First-principles data

* TiSi₂ (titanium disilicide) (space group Cmcm), chemical (antisite) disorder, long-range order parameter S = 0.50, with 1 fully ordered and 0 fully disordered, static lattice, directionally averaged: PBEsol + Kubo-Greenwood (remark: not checked against measurements; the lattice partly rebuilt itself on relaxing; a cell changed shape, which a film might not allow) residual (zero-temperature) resistivity 152 uOhm cm
* zinc-blende gallium antimonide (space group F4̄3m), P(Ga): DD-RSH-CAM (remark: a charge may not be stable) highest stable charge state 2 e
* dissociation of Al(CH₃CH(CH₃)O)(CH₃)₂* into Al(CH₃)₂* and CH₃CH(CH₃)O* on Al-terminated γ-TiAl(110): rev-vdW-DF2 (remark: this method puts whole depositions too far uphill) reaction energy with each species adsorbed separately 0.48 eV
* elementary step MoO(OH)* + H* → MoO* + H₂O* on Mo(111): harmonic transition-state theory on optB88-vdW//rev-vdW-DF2 (remark: the same calculation in rev-vdW-DF2 missed its lab check on barriers; the saddle is only one stage's, and another may be higher; DFT didn't follow the whole path) log10 of the forward rate constant in site⁻¹ s⁻¹ at 200 °C and unit coverages -7.6, log10 of the forward rate constant in site⁻¹ s⁻¹ at 300 °C and unit coverages -3.9, log10 of the forward rate constant in site⁻¹ s⁻¹ at 400 °C and unit coverages -1.4, log10 of the backward rate constant in site⁻¹ s⁻¹ at 300 °C and unit coverages 8.8